We ran r²SCAN on monoclinic Ca4 Nb2 O9 [P2_1/c, no. 14] and found that its atomic volume is 13 Å³ per atom.

When tetragonal Cd1 Mg1 S2 [I-42d, no. 122] is calculated with r²SCAN+rVV10, the formation energy is -1.2 eV/atom.